Computed values

Within GGA-PBEsol, HgS [P63mc] (+0.75% biaxial strain in the (0001) plane) is found to have an εzz (z normal to the (0001) plane) of -0.693 %.
trigonal YAl3Ga2N6 [P3m1, #156] (under biaxial strain of -3.6% in the (0001) plane) was studied in GGA-PBEsol, where its εzz (z normal to the (0001) plane) equals 1.209 %.
rhombohedral ordered Ta0.8Nb0.2C [R-3m, #166] (under biaxial strain of +2% in the (0001) plane) was studied in DFT-LDA, where its εzz (z normal to the (0001) plane) equals -1.474 %.
Within GGA-PBEsol, hexagonal MnCoGe [P63/mmc, #194] (under biaxial strain of -1% in the (0001) plane) is found to have an εzz (z normal to the (0001) plane) of 0.511 %.
La2TiFeO6 [R-3] (+2% biaxial strain in the (0001) plane) was studied in GGA-PBEsol, where its εzz (z normal to the (0001) plane) equals -1.920 %.
trigonal ordered TiS1.5Te0.5 [P3m1, #156] (under biaxial strain of -1% in the (0001) plane) was studied in PBE+D3(BJ), where its εzz (z normal to the (0001) plane) equals 0.390 %.
trigonal LaLuY2O6 [P3m1, #156] (under biaxial strain of -2.25% in the (0001) plane) was studied in GGA-PBE, where its εzz (z normal to the (0001) plane) equals 2.586 %.
Within rev-vdW-DF2, trigonal Ge2As2Te5 [P-3m1, #164] (under biaxial strain of +1.6% in the (0001) plane) is found to have an εzz (z normal to the (0001) plane) of -1.745 %.
wurtzite InN (under biaxial strain of -0.75% in the (0001) plane) was studied in GGA-PBEsol, where its εzz (z normal to the (0001) plane) equals 0.592 %.
hexagonal KNbSe2 [P63/mmc, #194] (under biaxial strain of -1% in the (0001) plane) was studied in GGA-PBE, where its εzz (z normal to the (0001) plane) equals 0.466 %.
Within GGA-PBEsol, rhombohedral SrTiNi2Bi2 [R3m, #160] (under biaxial strain of -1.6% in the (0001) plane) is found to have an εzz (z normal to the (0001) plane) of 1.914 %.
Within GGA-PBE, trigonal GaAl2N3 [P3m1, #156] (under biaxial strain of +3% in the (0001) plane) is found to have an εzz (z normal to the (0001) plane) of -1.058 %.
Within PBE+D3(BJ), β-InSe [P63/mmc] (+0.5% biaxial strain in the (0001) plane) is found to have an εzz (z normal to the (0001) plane) of -0.340 %.
rhombohedral In7P5As2 [R3m, #160] (under biaxial strain of +1.5% in the (0001) plane) was studied in GGA-PBE, where its εzz (z normal to the (0001) plane) equals -0.809 %.
Within GGA-PBE, rhombohedral ordered Ga0.5Al0.5N [R3m, #160] (under biaxial strain of +2% in the (0001) plane) is found to have an εzz (z normal to the (0001) plane) of -0.732 %.
trigonal Ti2W2AlC3 [P3m1, #156] (under biaxial strain of +1.5% in the (0001) plane) was studied in r2SCAN meta-GGA, where its εzz (z normal to the (0001) plane) equals -1.003 %.